First-principles data

| Compound | Symmetry | Functional | Remark | Result |
|---|---|---|---|---|
| AlKS2 | #119 | PET-MAD-S 1.6 (machine-learned potential) | - | C44 21.54 GPa; ν_VRH 0.258; longitudinal wave speed cL in a polycrystal 5.664 km s⁻¹; vt (polycrystal) 3.236 km s⁻¹; Debye temperature from elastic constants 378.5 K |
| AlCd2 | #189 | PBEsol | - | C44 4.52 GPa; ν_VRH 0.465; longitudinal wave speed cL in a polycrystal 3.050 km s⁻¹; vt (polycrystal) 0.780 km s⁻¹; Debye temperature from elastic constants 97.30 K |
| In6NP4As | #146 | GFN1-xTB (tight binding) | - | C44 18.20 GPa; ν_VRH 0.331; estimated Vickers hardness (empirical correlation) 3.445 GPa; longitudinal wave speed cL in a polycrystal 4.252 km s⁻¹; vt (polycrystal) 2.136 km s⁻¹; Debye temperature from elastic constants 244.0 K |
| TiZr2S2Se4 | #156 | rVV10 | - | C44 10.90 GPa; ν_VRH 0.245 |
| Zn2PdRh | #123 | PET-OMAD-S (machine-learned potential) | - | C44 98.95 GPa; ν_VRH 0.321; longitudinal wave speed cL in a polycrystal 4.939 km s⁻¹; vt (polycrystal) 2.535 km s⁻¹; Debye temperature from elastic constants 356.4 K |
| PbIn2CdCl6 | #146 | PET-MAD-S 1.6 (machine-learned potential) | - | C44 6.66 GPa; ν_VRH 0.406; longitudinal wave speed cL in a polycrystal 2.572 km s⁻¹; vt (polycrystal) 1.024 km s⁻¹; Debye temperature from elastic constants 110.2 K |
| CrCoN2 | #186 | PET-OMat-S (machine-learned potential) | - | C44 71.61 GPa; ν_VRH 0.300; longitudinal wave speed cL in a polycrystal 8.239 km s⁻¹; vt (polycrystal) 4.406 km s⁻¹; Debye temperature from elastic constants 715.6 K |
| SrGa2S4 | I422 | PET-OMat-S (machine-learned potential) | - | C44 19.00 GPa; max. Γ phonon freq. (computed cell) 379.6 cm^-1; ν_VRH 0.255; longitudinal wave speed cL in a polycrystal 4.251 km s⁻¹; vt (polycrystal) 2.439 km s⁻¹; Debye temperature from elastic constants 278.4 K |
| Ga4BAs5 | #160 | PBEsol | - | C44 42.99 GPa; ν_VRH 0.248; estimated Vickers hardness (empirical correlation) 7.012 GPa; longitudinal wave speed cL in a polycrystal 5.111 km s⁻¹; vt (polycrystal) 2.960 km s⁻¹; Debye temperature from elastic constants 355.6 K |
| Ti2MoCu | P4/mmm | PET-OMat-S (machine-learned potential) | - | C44 23.76 GPa; ν_VRH 0.378; longitudinal wave speed cL in a polycrystal 5.205 km s⁻¹; vt (polycrystal) 2.308 km s⁻¹; Debye temperature from elastic constants 312.6 K |
| Bi2CdSrCs2 | #115 | SevenNet-l3i5 (machine-learned potential) | - | C44 2.52 GPa; ν_VRH 0.328; longitudinal wave speed cL in a polycrystal 1.581 km s⁻¹; vt (polycrystal) 0.801 km s⁻¹; Debye temperature from elastic constants 75.30 K |
| Rh3Nb2W | #123 | SevenNet-l3i5 (machine-learned potential) | - | C44 61.48 GPa; ν_VRH 0.403; longitudinal wave speed cL in a polycrystal 5.112 km s⁻¹; vt (polycrystal) 2.061 km s⁻¹; Debye temperature from elastic constants 277.1 K |
| ScAuGaAl4 | P4/mmm | PET-MAD-S 1.6 (machine-learned potential) | - | C44 26.45 GPa; ν_VRH 0.333; longitudinal wave speed cL in a polycrystal 4.917 km s⁻¹; vt (polycrystal) 2.462 km s⁻¹; Debye temperature from elastic constants 315.3 K |
| MgCs2I4 | #139 | PBEsol | - | C44 1.91 GPa; max. Γ phonon freq. (computed cell) 190.5 cm^-1; ν_VRH 0.337; longitudinal wave speed cL in a polycrystal 2.169 km s⁻¹; vt (polycrystal) 1.075 km s⁻¹; Debye temperature from elastic constants 101.3 K |
| FeTi4 | #87 | MACE-MPA-0 (machine-learned potential) | - | C44 35.73 GPa; ν_VRH 0.376; longitudinal wave speed cL in a polycrystal 5.781 km s⁻¹; vt (polycrystal) 2.576 km s⁻¹; Debye temperature from elastic constants 348.7 K |
| MnOsAl | P4/nmm | MACE-MPA-0 (machine-learned potential) | - | C44 144.8 GPa; ν_VRH 0.276; longitudinal wave speed cL in a polycrystal 5.589 km s⁻¹; vt (polycrystal) 3.109 km s⁻¹; Debye temperature from elastic constants 439.7 K |
| Rh6NbV | #123 | PET-MAD-S 1.6 (machine-learned potential) | - | C44 169.3 GPa; ν_VRH 0.262; longitudinal wave speed cL in a polycrystal 6.050 km s⁻¹; vt (polycrystal) 3.436 km s⁻¹; Debye temperature from elastic constants 472.4 K |
| Fe2Pt5Mn | #139 | PET-OMat-S (machine-learned potential) | not the ground state | C44 105.6 GPa; ν_VRH 0.328; longitudinal wave speed cL in a polycrystal 4.381 km s⁻¹; vt (polycrystal) 2.217 km s⁻¹; Debye temperature from elastic constants 302.5 K |
| ordered InP0.25As0.25Sb0.5 | #111 | PET-OMAD-S (machine-learned potential) | - | C44 28.48 GPa; ν_VRH 0.303; estimated Vickers hardness (empirical correlation) 3.303 GPa; longitudinal wave speed cL in a polycrystal 3.753 km s⁻¹; vt (polycrystal) 1.994 km s⁻¹; Debye temperature from elastic constants 212.3 K |
| In4GeBi2S | I-42m | PBEsol | - | C44 19.04 GPa; ν_VRH 0.331; longitudinal wave speed cL in a polycrystal 3.136 km s⁻¹; vt (polycrystal) 1.576 km s⁻¹; Debye temperature from elastic constants 164.9 K |
| Ag2Ni | #139 | EAM (force field) | - | C44 57.50 GPa; ν_VRH 0.348; longitudinal wave speed cL in a polycrystal 4.112 km s⁻¹; vt (polycrystal) 1.986 km s⁻¹; Debye temperature from elastic constants 266.8 K |
| VGeBi | #107 | PET-OMAD-S (machine-learned potential) | - | C44 36.92 GPa; ν_VRH 0.294; longitudinal wave speed cL in a polycrystal 3.863 km s⁻¹; vt (polycrystal) 2.086 km s⁻¹; Debye temperature from elastic constants 260.8 K |
| Zn2TaMg | #225 | HSE06 | - | C44 64.47 GPa; ν_VRH 0.386 |
| Ni2InAuSn2 | P-4m2 | SevenNet-l3i5 (machine-learned potential) | - | C44 17.18 GPa; ν_VRH 0.398; longitudinal wave speed cL in a polycrystal 3.563 km s⁻¹; vt (polycrystal) 1.464 km s⁻¹; Debye temperature from elastic constants 183.5 K |